Calculated properties

Task: estimate the DFT (LDA) result for Hf5NbB4 (space group P4/m) (remark: doubtful: it includes the strain energy of another functional's geometry).
Answer: alloy formation enthalpy from the P4/mbm parent compounds Nb3B2 and Hf3B2 -6.660 meV/atom